First-principles data

Compound & Symmetry & System & Method & two-signed Seebeck coefficient at 900 K [μV K⁻¹] \\
\hline
orthorhombic BiMg$_3$Sb$_5$ & I2$_1$2$_1$2$_1$ & temperature: 900, bands: hse06, doping: 19 & Boltzmann transport in two models of scattering (r²SCAN's bands fitted to HSE06's, with spin-orbit coupling) & -253 \\